First-principles data

ordered Ta1.5Nb2.5Al0.5Ga0.5Ge (P1, no. 1) by DFT (r2SCAN) → mean distance from Nb to its 15 nearest neighbours 3.074 Å
NaBiHf2O6 (Imm2), +2% uniaxial strain along [001] by evGW0@PBEsol → calculated smallest direct gap 4.858 eV
Ga3Ge3S2Sb3Se (P31m, no. 157), uniaxial strain ∥ [11-20]: +2% by r2SCAN+D3(BJ) → calculated smallest direct gap 0.670 eV
ordered Ta0.5Nb0.5AsP (Cm, no. 8) by DFT (r2SCAN) → volume 17 Å³/atom
BaAg2Sn2 (I4/mmm), +0.75% biaxial strain in the (100) plane by hybrid DFT (HSE06) → density of states within about 0.2 eV of the Fermi level 0.341 states/eV per atom, energy relative to the unstrained cell 0.908 meV/atom, mean in-plane stress, positive in tension 0.743 GPa
Br4I2IrLiRb2 (C2/m, no. 12) by DFT (r2SCAN) → formation energy -1.4 eV/atom
BaGeSe4Sr (Pm, no. 6) by PET-OMAD-S (machine-learned potential) → formation energy -1.3 eV/atom
BaBr2O2PbZn (Cm, no. 8) by SevenNet-l3i5 (machine-learned potential) → lowest optical phonon at the zone centre (negative if imaginary) 39.05 cm⁻¹
BaBi2O6 (P-31m, no. 162) by r2SCAN+D3(BJ) → mean electron effective mass 0.46 m_e
ordered TaPTe0.75Se0.25 (C2, no. 5) by DFT (r2SCAN) → density of states within about 0.4 eV of the Fermi level 0.391 states/eV per atom, highest zone-centre vibration of the computed cell 335.4 cm⁻¹, energy of mixing from TaPSe and TaPTe in the Immm structure 17.38 meV/atom
MoS6V2 (R-3, no. 148), uniaxial strain ∥ [11-20]: +2.4% by rVV10 → mean transverse strain -0.630 %
AgAu2SrZn2 (P-3m1, no. 164) by DFT (r2SCAN) → resistivity from phonons at 300 K (in the basal plane) 10.50 μΩ cm, resistivity from phonons at 300 K (along c) 34.08 μΩ cm, electron-phonon coupling constant λ 0.367, electrons' mean free path at 300 K 10.59 nm